DFT results

Calculations on the gas-phase reaction Ge(NEtMe)4 + HF → GeF(NEtMe)3 + HNEtMe with transition-state theory on r2SCAN-D4//PBE0-D3(BJ) (remark: not checked against measurements; the reactants first form a complex; the barrier from the reactants' complex may be much higher) yield a log10 of the rate per molecule in s⁻¹ at a co-reactant partial pressure of 100 Pa and 200 °C of 3.8, a log10 of the rate per molecule in s⁻¹ at a co-reactant partial pressure of 100 Pa and 300 °C of 3.6 and a log10 of the rate per molecule in s⁻¹ at a co-reactant partial pressure of 100 Pa and 400 °C of 3.5. With HSE06 on r2SCAN geometries, we obtain for an In atom (bonded to 6 O; 3.52 Å from the defect) at an O vacancy (charge +2; the missing O was bonded to 3 In and 1 Zn; nearest metals In at 2.2 Å, Zn at 2.3 Å, In at 2.4 Å, In at 2.6 Å and Ga at 3.1 Å) in amorphous InGaZnO4 (a-InGaZnO4) (remark: such values missed their lab check, which had only other elements; a learned potential made the glass) a ¹¹⁵In NMR quadrupolar coupling parameter C_Q of -171 MHz. With DFT-r2SCAN, we obtain for the nickel interstitial (Ni_i) in zincblende SiC (neutral charge state) a distance between Ni and its 4 nearest C neighbours of 1.98 Å, a radial force constant kr between Ni and each of its 4 nearest C neighbours of 9.6 eV/Å², a distance between Ni and its 6 nearest Si neighbours of 2.26 Å and a radial force constant kr between Ni and each of its 6 nearest Si neighbours of 4.7 eV/Å². With B2GP-PLYP-D3(BJ)//ωB97X-D3(BJ), we obtain for the gas-phase dissociation Hacac → CH3C(OH)CHCO + CH3 (parent molecule: acetylacetone (enol)) (remark: not checked against measurements) a 0 K bond dissociation energy of 3.69 eV.